At the PET-MAD-S 1.6+D3(BJ) (machine-learned potential) level, Zn4SSe3 (space group P-43m) (at 2 GPa) shows a volume of 20.9 Å³ per atom.